DFT results

At the r2SCAN level, FeCoP2 (iron cobalt phosphide) [No. 11] shows a CIE L* of 74, a CIE a* of -1, a b* value of 6 and a C*ab of 6. At the r2SCAN level, Hf6O [P-31m] shows a CIE L* of 78, a CIE a* of -3, a b* value of 0.00 and a C*ab of 3. According to r2SCAN, Ba2Pd4InAs3 (barium palladium indium arsenide) [No. 115] has a CIE L* of 76, a CIE a* of 2, a b* value of 30 and a C*ab of 30. According to r2SCAN, intermetallic Ta2NbRu [No. 123] has a CIE L* of 84, a CIE a* of -2, a b* value of 1 and a C*ab of 2. According to r2SCAN, BaIr2B2 (barium iridium boride) [No. 70] has a CIE L* of 71, a CIE a* of -1, a b* value of -4 and a C*ab of 4. At the r2SCAN level, intermetallic Pr2Zn17 [No. 166] shows a CIE L* of 82, a CIE a* of 1, a b* value of -6 and a C*ab of 6. At the r2SCAN level, intermetallic La3Ni4Ga4 [No. 217] shows a CIE L* of 79, a CIE a* of -1, a b* value of 5 and a C*ab of 5. According to r2SCAN, ScCo2P2 (scandium cobalt phosphide) [No. 129] has a CIE L* of 75, a CIE a* of -2, a b* value of 0.00 and a C*ab of 2. At the r2SCAN level, intermetallic HfTaPd6 [No. 194] shows a CIE L* of 82, a CIE a* of -3, a b* value of 0.00 and a C*ab of 3. According to r2SCAN, intermetallic BaMgSn3 [No. 107] has a CIE L* of 79, a CIE a* of -2, a b* value of -3 and a C*ab of 4. According to r2SCAN, intermetallic Au3InSn2 [No. 139] has a CIE L* of 94, a CIE a* of -1, a b* value of 0.00 and a C*ab of 1. At the r2SCAN level, intermetallic Ta5VFe4 [No. 123] shows a CIE L* of 79, a CIE a* of 2, a b* value of 0.00 and a C*ab of 2. At the r2SCAN level, SrIrIn6 [Pmma] shows a CIE L* of 83, a CIE a* of 1, a b* value of 2 and a C*ab of 2. At the r2SCAN level, intermetallic ScMgPt2Ga4 [No. 38] shows a CIE L* of 79, a CIE a* of 0.00, a b* value of 1 and a C*ab of 1. At the r2SCAN level, ordered CaZn2In1.5Al0.5 [No. 115] shows a CIE L* of 82, a CIE a* of 1, a b* value of 3 and a C*ab of 3. At the r2SCAN level, intermetallic Y3Al4Sn2 [No. 12] shows a CIE L* of 79, a CIE a* of 1, a b* value of 5 and a C*ab of 5.